DFT results

## one Al atom on a free-standing pristine PtS2 monolayer with the octahedral 1T structure
rev-vdW-DF2 on r²SCAN+rVV10 geometries results
remark: not checked against measurements; a trap on the path costs more to leave
E_b for penetration through the sheet, from the landing site: 0.04 eV

## single Mg atom on freestanding 1H-phase NbS2 monolayer with two S vacancies on opposite faces at nearest sites
r²SCAN+rVV10 on rev-vdW-DF2 geometries results
remark: not checked against measurements; noisy, as this method makes the sheet falsely magnetic
E_b for penetration through the sheet, from the landing site: 2.07 eV

## single Fe atom on freestanding 1H-phase MoS2 monolayer with two S vacancies on opposite faces at nearest sites
rev-vdW-DF2 on r²SCAN+rVV10 geometries results
remark: not checked against measurements
E_b for penetration through the sheet, from the landing site: 2.11 eV

## one Hf atom on a perfect GaSe monolayer without a substrate
RPBE on r²SCAN+rVV10 geometries results
remark: not checked against measurements; a trap on the path costs more to leave; the highest hop lies on one face, not in the crossing; assumes that the spin changes freely
E_b for penetration through the sheet, from the landing site: 0.14 eV

## single Rh atom on free-standing monolayer 1H-MoSe2 with a single Mo vacancy
r²SCAN+rVV10 results
remark: not checked against measurements; a trap on the path costs more to leave; leaving the opening costs more
E_b for penetration through the sheet, from the landing site: 0.32 eV

## one Au atom on free-standing monolayer 1H-MoS2 with a 21.8° tilt boundary of pentagons and heptagons, with S-S bonds
r²SCAN+rVV10 results
remark: not checked against measurements; a trap on the path costs more to leave
E_b for penetration through the sheet, from the landing site: 0.59 eV

## single V atom on freestanding 1H-phase MoS2 monolayer with two S vacancies on opposite faces at nearest sites
r²SCAN+rVV10 results
remark: not checked against measurements
E_b for penetration through the sheet, from the landing site: 2.68 eV

## single Ca atom on a freestanding h-BN sheet, one layer thick, with one B atom removed
HSE06+rVV10 on r²SCAN+rVV10 geometries results
remark: not checked against measurements; leaving the opening costs more
E_b for penetration through the sheet, from the landing site: 3.49 eV

## one Cr atom on a perfect, vacancy-free 1H-MoTe2 ML sheet (freestanding)
RPBE on r²SCAN+rVV10 geometries results
remark: not checked against measurements; the top is a crossing of two electronic states; a trap on the path costs more to leave; assumes that the spin changes freely
E_b for penetration through the sheet, from the landing site: 1.48 eV

## one Sr atom on free-standing graphene with a divacancy
HSE06+rVV10 on r²SCAN+rVV10 geometries results
remark: not checked against measurements; assumes that the spin changes freely
E_b for penetration through the sheet, from the landing site: 4.98 eV

## single aluminum atom on free-standing graphene with a triple vacancy
RPBE on r²SCAN+rVV10 geometries results
remark: not checked against measurements; leaving the opening costs more
E_b for penetration through the sheet, from the landing site: 0.27 eV

## single Cs atom on suspended single-layer 1H-NbS2 with one V_S in the top face
RPBE on rev-vdW-DF2 geometries results
remark: not checked against measurements
crossing barrier from the upper face to the lower face, with the landed adatom as initial state: 7.92 eV
energy barrier for penetration through the sheet from below, measured from the landing site: 7.92 eV